Simulation summary

formula & system & theory & remark & result \\
\hline
CdCl$_2$(s) → CdCl$_2$(g) & layered structure, space group R-3m, 1 formula unit per primitive cell & r2SCAN-D4//rev-vdW-DF2 & the same calculation in rev-vdW-DF2 missed its lab check on differences between like compounds & static sublimation energy (no vibrations) 184.5 kJ/mol; sublimation enthalpy at 298 K 181.1 kJ/mol; D4 dispersion part of the static sublimation energy 25.0 kJ/mol \\
solid C3H6Cl6Si3 (SMILES Cl[Si]1(Cl)C[Si](Cl)(Cl)C[Si](Cl)(Cl)C1) & molecular crystal, space group P$\bar{1}$, Z = 2 in the primitive cell & r2SCAN+rVV10//rev-vdW-DF2 & the same calculation in rev-vdW-DF2 missed its lab check on differences between like compounds & static sublimation energy (no vibrations) 102.3 kJ/mol; sublimation enthalpy at 298 K 97.9 kJ/mol \\
the sublimation La2(C4H14NSi2)6(s) → La2(C4H14NSi2)6(g) (C4H14NSi2 has SMILES C[SiH](C)[N-][SiH](C)C) & molecular crystal, space group P-1, 2 formula units per primitive cell & r2SCAN-D4//rev-vdW-DF2 & the same calculation in rev-vdW-DF2 missed its lab check on differences between like compounds & static sublimation energy (no vibrations) 170.0 kJ/mol; sublimation enthalpy at 298 K 167.9 kJ/mol; D4 dispersion part of the static sublimation energy 138.1 kJ/mol \\
solid Ru(cod)(C7H5F3) (C7H5F3 has SMILES FC(F)(F)c1ccccc1) & molecular solid, SG P212121, 4 f.u./primitive cell & rev-vdW-DF2 & this method missed its lab check on differences between like compounds; this functional's sublimation energies depend on the pseudopotentials & static sublimation energy (no vibrations) 110.1 kJ/mol; sublimation enthalpy at 298 K (estimated as the static energy minus 2RT) 105.2 kJ/mol; energy to separate the crystal into unrelaxed molecules 112.2 kJ/mol; energy change of a free molecule on relaxing from its shape in the crystal -2.1 kJ/mol \\
sublimation Al2(C12H26N2O2)2(Me)2(s) → Al2(C12H26N2O2)2(Me)2(g) (C12H26N2O2 has SMILES CN(C)CCN(CC(C)(C)[O-])CC(C)(C)[O-]) & molecular crystal, space group P21/c, Z = 2 in the primitive cell & rev-vdW-DF2 & this method missed its lab check on differences between like compounds; this functional's sublimation energies depend on the pseudopotentials & static sublimation energy (no vibrations) 177.6 kJ/mol; sublimation enthalpy at 298 K (estimated as the static energy minus 2RT) 172.6 kJ/mol; energy to separate the crystal into unrelaxed molecules 190.9 kJ/mol; energy change of a free molecule on relaxing from its shape in the crystal -13.3 kJ/mol \\
solid Ca(C14H23)2(thf) (C14H23 has SMILES CC(C)c1cc(C(C)C)c(C(C)C)[cH-]1) & C2/c molecular solid, 2 f.u. in each primitive cell, hypothetical packing borrowed from the analogous strontium compound & r2SCAN-D4//rev-vdW-DF2 & the same calculation in rev-vdW-DF2 missed its lab check on differences between like compounds & static sublimation energy (no vibrations) 152.5 kJ/mol; sublimation enthalpy at 298 K (estimated as the static energy minus 2RT) 147.6 kJ/mol; D4 dispersion part of the static sublimation energy 102.6 kJ/mol \\
solid Co(C6H10O)(C5H5) (C6H10O has SMILES C=CCOCC=C) & molecular crystal, space group P21/c, Z = 4 in the primitive cell & rev-vdW-DF2 & this method missed its lab check on differences between like compounds; this functional's sublimation energies depend on the pseudopotentials & static sublimation energy (no vibrations) 100.8 kJ/mol; sublimation enthalpy at 298 K (estimated as the static energy minus 2RT) 95.9 kJ/mol; energy to separate the crystal into unrelaxed molecules 101.7 kJ/mol; energy change of a free molecule on relaxing from its shape in the crystal -0.8 kJ/mol \\
solid Ag(C10H10F7O2)(PEt3) (C10H10F7O2 has SMILES CC(C)(C)C(=O)C=C([O-])C(F)(F)C(F)(F)C(F)(F)F) & molecular crystal, space group Pbcn, 8 formula units per primitive cell & PBE0-D4//rev-vdW-DF2 & the same calculation in rev-vdW-DF2 missed its lab check on differences between like compounds & static sublimation energy (no vibrations) 125.2 kJ/mol; sublimation enthalpy at 298 K 121.6 kJ/mol; D4 dispersion part of the static sublimation energy 130.4 kJ/mol \\
solid Al(C9H22N3Si)(Me)2 (C9H22N3Si has SMILES [CH2-][Si](C)(C)C1N(C)CN(C)CN1C) & molecular crystal, space group P21/c, Z = 4 in the primitive cell & rev-vdW-DF2 & this method missed its lab check on differences between like compounds; this functional's sublimation energies depend on the pseudopotentials & static sublimation energy (no vibrations) 113.9 kJ/mol; sublimation enthalpy at 298 K (estimated as the static energy minus 2RT) 108.9 kJ/mol; energy to separate the crystal into unrelaxed molecules 116.0 kJ/mol; energy change of a free molecule on relaxing from its shape in the crystal -2.1 kJ/mol \\
solid Cu4(C9H18N3)2(hmds)2 (C9H18N3 has SMILES CCN(CC)C(=[N-])N1CCCC1) & molecular crystal, space group P-1, 1 formula unit per primitive cell & r2SCAN+rVV10//rev-vdW-DF2 & the same calculation in rev-vdW-DF2 missed its lab check on differences between like compounds & static sublimation energy (no vibrations) 230.8 kJ/mol; sublimation enthalpy at 298 K (estimated as the static energy minus 2RT) 225.8 kJ/mol \\
solid La(diglyme)(hfac)3 & disordered molecular solid treated as ordered, P21/c symmetry, primitive cell of 4 formula units, packing assumed from the corresponding praseodymium compound & PBE0-D4//rev-vdW-DF2 & the same calculation in rev-vdW-DF2 missed its lab check on differences between like compounds & static sublimation energy (no vibrations) 131.4 kJ/mol; sublimation enthalpy at 298 K (estimated as the static energy minus 2RT) 126.4 kJ/mol; D4 dispersion part of the static sublimation energy 142.6 kJ/mol \\
solid Rh(C16H27)(C2H4)2 (C16H27 has SMILES Cc1c(C(C)C)c(C(C)C)[c-](C)c1C(C)C) & molecular crystal, space group P21/c, 4 formula units per primitive cell & r2SCAN+rVV10//rev-vdW-DF2 & the same calculation in rev-vdW-DF2 missed its lab check on differences between like compounds & static sublimation energy (no vibrations) 119.4 kJ/mol; sublimation enthalpy at 298 K (estimated as the static energy minus 2RT) 114.5 kJ/mol \\
solid Ru(C14H15)(C5Me5) (C14H15 has SMILES Cc1c2c(c(C)[c-]3cccc13)CCC2) & molecular crystal, space group P$\bar{1}$, Z = 2 in the primitive cell & r2SCAN+rVV10//rev-vdW-DF2 & the same calculation in rev-vdW-DF2 missed its lab check on differences between like compounds & static sublimation energy (no vibrations) 141.8 kJ/mol; sublimation enthalpy at 298 K (estimated as the static energy minus 2RT) 136.8 kJ/mol \\
ZnCl$_2$ sublimation as Zn$_2$Cl$_4$ vapor (2 formula units per gas molecule) & framework structure, space group I-42d, 2 formula units per primitive cell & PBE0-D4//rev-vdW-DF2 & the same calculation in rev-vdW-DF2 missed its lab check on differences between like compounds & static sublimation energy (no vibrations) 207.5 kJ/mol; sublimation enthalpy at 298 K 202.6 kJ/mol \\
solid Fe(thd)3 & disordered molecular solid treated as ordered, C2/c symmetry, primitive cell of 4 formula units, packing assumed from the corresponding scandium compound & r2SCAN+rVV10//rev-vdW-DF2 & the same calculation in rev-vdW-DF2 missed its lab check on differences between like compounds & static sublimation energy (no vibrations) 160.4 kJ/mol; sublimation enthalpy at 298 K (estimated as the static energy minus 2RT) 155.4 kJ/mol \\
the sublimation 1/2 Al2(C5H9O2)2(Et)4(s) → AlC9H19O2(g) (C5H9O2 has SMILES [O-]CC1CCCO1) & molecular crystal, space group P21/c, 4 formula units per primitive cell & PBE0-D4//rev-vdW-DF2 & the same calculation in rev-vdW-DF2 missed its lab check on differences between like compounds & static sublimation energy (no vibrations) 144.4 kJ/mol; sublimation enthalpy at 298 K (estimated as the static energy minus 2RT) 139.4 kJ/mol \\
solid C10H24Cl2GeN6 (SMILES CN(C)C(=[N][Ge]([Cl])([Cl])[N]=C(N(C)C)N(C)C)N(C)C) & molecular crystal, space group P21/c, 4 formula units per primitive cell & rev-vdW-DF2 & this method missed its lab check on differences between like compounds; this functional's sublimation energies depend on the pseudopotentials & static sublimation energy (no vibrations) 142.8 kJ/mol; sublimation enthalpy at 298 K (estimated as the static energy minus 2RT) 137.8 kJ/mol; energy to separate the crystal into unrelaxed molecules 154.6 kJ/mol; energy change of a free molecule on relaxing from its shape in the crystal -11.8 kJ/mol \\
sublimation 1/2 Ga2(NEt2)2(tBu)2H2(s) → GaC8H20N(g) & molecular crystal, space group P21/c, Z = 2 in the primitive cell & PBE0-D4//rev-vdW-DF2 & the same calculation in rev-vdW-DF2 missed its lab check on differences between like compounds & static sublimation energy (no vibrations) 149.2 kJ/mol; sublimation enthalpy at 298 K (estimated as the static energy minus 2RT) 144.2 kJ/mol \\
solid Co(C14H24N2)(C5H5) (C14H24N2 has SMILES C(C=NC1CCCCC1)=NC1CCCCC1) & molecular crystal, space group P$\bar{1}$, Z = 2 in the primitive cell & rev-vdW-DF2 & this method missed its lab check on differences between like compounds; this functional's sublimation energies depend on the pseudopotentials & static sublimation energy (no vibrations) 138.6 kJ/mol; sublimation enthalpy at 298 K 134.6 kJ/mol; energy to separate the crystal into unrelaxed molecules 140.4 kJ/mol; energy change of a free molecule on relaxing from its shape in the crystal -1.8 kJ/mol \\
solid-state SiH$_3$I & molecular crystal, space group P21/c, Z = 4 in the primitive cell & r2SCAN-D4//rev-vdW-DF2 & the same calculation in rev-vdW-DF2 missed its lab check on differences between like compounds & static sublimation energy (no vibrations) 38.7 kJ/mol; sublimation enthalpy at 298 K 34.0 kJ/mol; D4 dispersion part of the static sublimation energy 19.9 kJ/mol \\
sublimation 1/2 Ga2(NEt2)2(tBu)2Cl2(s) → GaC8ClH19N(g) & P$\bar{1}$ molecular crystal with 1 formula unit in the primitive unit cell & rev-vdW-DF2 & this method missed its lab check on differences between like compounds; this functional's sublimation energies depend on the pseudopotentials & static sublimation energy (no vibrations) 168.2 kJ/mol; sublimation enthalpy at 298 K 162.5 kJ/mol \\
sublimation Al2(tBu)2(NEtMe)2Cl2(s) → Al2(tBu)2(NEtMe)2Cl2(g) & molecular crystal, space group P$\bar{4}$21c, Z = 4 in the primitive cell & PBE0-D4//rev-vdW-DF2 & the same calculation in rev-vdW-DF2 missed its lab check on differences between like compounds & static sublimation energy (no vibrations) 104.2 kJ/mol; sublimation enthalpy at 298 K (estimated as the static energy minus 2RT) 99.3 kJ/mol; D4 dispersion part of the static sublimation energy 105.8 kJ/mol \\
solid Ir(C6H8)(C5H4Me) (C6H8 has SMILES C1=CCCC=C1) & molecular crystal, space group P21/c, Z = 4 in the primitive cell & rev-vdW-DF2 & this method missed its lab check on differences between like compounds; this functional's sublimation energies depend on the pseudopotentials & static sublimation energy (no vibrations) 101.9 kJ/mol; sublimation enthalpy at 298 K 96.3 kJ/mol; energy to separate the crystal into unrelaxed molecules 102.7 kJ/mol; energy change of a free molecule on relaxing from its shape in the crystal -0.8 kJ/mol \\
sublimation Al2(C4H11N2)2(Me)4(s) → Al2(C4H11N2)2(Me)4(g) (C4H11N2 has SMILES CC(C)(C)N[NH-]) & molecular crystal, space group Pca21, 4 formula units per primitive cell, hypothetical packing copied from the Ga analogue, an ordered model of a disordered crystal & r2SCAN+rVV10//rev-vdW-DF2 & the same calculation in rev-vdW-DF2 missed its lab check on differences between like compounds & static sublimation energy (no vibrations) 124.8 kJ/mol; sublimation enthalpy at 298 K (estimated as the static energy minus 2RT) 119.8 kJ/mol \\